Computed values

Formula	System	Method	Result
gas-phase product complex Ta(N(CH3)2)4(SiH3)·SiH3N(CH3)2 from the silylation Ta(N(CH3)2)5 + Si2H6	singlet spin state	ωB97X-D3(BJ)	d(Si–N) for the bond formed by the reaction 1.72 Å; Si-N MBO (bond formed on reaction) 1.07
fourth intermediate in the aqueous cleavage of the Si-N bond of Si(NHSiH3)(NH2)2-NHSiH3 (a cluster model of silicon nitride) by HF2⁻ with NH4⁺	3 further explicit waters, etchant at 1 mol/L, its parts already together, associative path; at this point: adduct	B3LYP-D4/C-PCM	Si(central)–N(leaving) bond length 1.925 Å
third transition state in the aqueous cleavage of the Si-N bond of Si(NHSiH3)2(NH2)-NHSiH3 (a cluster model of silicon nitride) by HF with HCl	3 further explicit waters, etchant at 1 mol/L, its parts already together, associative path; at this point: Si-N breaks	B3LYP-D4/C-PCM	Si(central)–N(leaving) bond length 2.828 Å; imaginary frequency magnitude 41 cm^-1
the first transition state in the aqueous cleavage of the Si-N bond of SiF3-NHSi(NH2)3 (a cluster model of silicon nitride) by HF2⁻	3 further explicit waters, etchant at 1 mol/L, associative path; at this point: Si-F forms	B3LYP-D4/C-PCM	Si(central)–N(leaving) bond length 1.664 Å; imaginary frequency magnitude 49 cm^-1; forming Si–F bond distance 2.888 Å; angle between the incoming and leaving groups at the reaction center 68 degrees
fourth intermediate in the aqueous cleavage of the Si-N bond of Si(NH2)F2-NHSiH3 (a cluster model of silicon nitride) by H2F3⁻	3 further explicit waters, etchant at 1 mol/L, associative path; at this point: adduct	B3LYP-D4/C-PCM	Si(central)–N(leaving) bond length 1.990 Å; length of the new Si-O bond 1.730 Å; angle between the newly bound group and the leaving group at the reaction center 90 degrees
second intermediate in the aqueous cleavage of the Si-N bond of Si(NH2)F2-N(SiH3)2 (a cluster model of silicon nitride) by OH⁻ with N(CH3)4⁺	3 further explicit waters, etchant at 1 mol/L, its parts already together, associative path; at this point: adduct	B3LYP-D4/C-PCM	Si(central)–N(leaving) bond length 1.845 Å
second intermediate in the aqueous cleavage of the Si-N bond of Si(OSiH3)(NH2)2-NHSiH3 (a cluster model of silicon oxynitride) by two HF	3 further explicit waters, etchant at 1 mol/L, its parts already together, associative path; at this point: adduct	B3LYP-D4/C-PCM	Si(central)–N(leaving) bond length 1.712 Å; length of the new Si-F bond 1.716 Å; angle between the newly bound group and the leaving group at the reaction center 91 degrees
third transition state for Si–N bond breaking in silicon nitride wet etching by aqueous HF (cluster model SiF3-N(SiH3)2)	4 further explicit waters, etchant at 1 mol/L, associative path; at this point: Si-O forms	B3LYP-D4/C-PCM	Si(central)–N(leaving) bond length 1.953 Å; imaginary frequency magnitude 80 cm^-1; forming Si–O bond distance 3.045 Å; angle between the incoming and leaving groups at the reaction center 86 degrees
first saddle point on the pathway for aqueous-phase Si–N cleavage by NH3 in a Si(OH)3–NH2 cluster representing silicon nitride	3 further explicit waters, etchant at 1 mol/L, associative path; at this point: Si-N forms	B3LYP-D4/C-PCM	Si(central)–N(leaving) bond length 1.898 Å; imaginary frequency magnitude 85 cm^-1; forming Si–N bond distance 2.595 Å; angle between the incoming and leaving groups at the reaction center 172 degrees
third transition state in the aqueous cleavage of the Si-N bond of Si(OSiH3)(NH2)2-NHSiH3 (a cluster model of silicon oxynitride) by F⁻ with NH4⁺	3 further explicit waters, etchant at 1 mol/L, its parts already together, associative path; at this point: Si-N breaks	B3LYP-D4/C-PCM	Si(central)–N(leaving) bond length 2.508 Å; imaginary frequency magnitude 135 cm^-1
fourth transition state in the aqueous cleavage of the Si-N bond of Si(NH2)(OH)2-N(SiH3)2 (a cluster model of silicon nitride) by two HF	3 further explicit waters, etchant at 1 mol/L, its parts already together, associative path; at this point: 3 H transfers	B3LYP-D4/C-PCM	Si(central)–N(leaving) bond length 1.905 Å; imaginary frequency magnitude 391 cm^-1
first intermediate in the cleavage of the Si–N bond of the SiBN cluster model SiF3-NHBH2 by HF2⁻ in water	3 further explicit waters, etchant at 1 mol/L, associative path; at this point: adduct	B3LYP-D4/C-PCM	Si(central)–N(leaving) bond length 1.744 Å
intermediate in the aqueous cleavage of the Si-N bond of Si(NHSiH3)2F-NHSiH3 (a cluster model of silicon nitride) by acetic acid	3 further explicit waters, etchant at 1 mol/L, associative path; at this point: adduct	B3LYP-D4/C-PCM	Si(central)–N(leaving) bond length 1.857 Å; length of the new Si-O bond 1.872 Å; angle between the newly bound group and the leaving group at the reaction center 90 degrees
third transition state in the aqueous cleavage of the Si-N bond of Si(OH)3-N(SiH3)2 (a cluster model of silicon nitride) by H2O2 (keeping its O-O bond)	3 further explicit waters, etchant at 1 mol/L, associative path; at this point: Si-N breaks	B3LYP-D4/C-PCM	Si(central)–N(leaving) bond length 2.382 Å; imaginary frequency magnitude 191 cm^-1
first intermediate of hydrolytic Si-N bond scission in Si(NH2)3-NH2, a cluster representing silicon nitride, in water	6 further explicit waters, in pure water, associative path; at this point: adduct	B3LYP-D4/C-PCM	Si(central)–N(leaving) bond length 1.756 Å; length of the new Si-O bond 1.688 Å; angle between the newly bound group and the leaving group at the reaction center 117 degrees
the first intermediate in the aqueous cleavage of the Si-N bond of SiF2-NH in the ring SiF2NH(SiH2NH) (a cluster model of silicon nitride) by HF	3 further explicit waters, etchant at 1 mol/L, associative path; at this point: adduct	B3LYP-D4/C-PCM	Si(central)–N(leaving) bond length 1.777 Å
the second transition state in the aqueous cleavage of the Si-N bond of Si(NHSiH3)(NH2)2-NH2 (a cluster model of silicon nitride) by H2F3⁻	3 further explicit waters, etchant at 1 mol/L, associative path; at this point: Si-N breaks and H transfer	B3LYP-D4/C-PCM	Si(central)–N(leaving) bond length 2.818 Å; imaginary frequency magnitude 72 cm^-1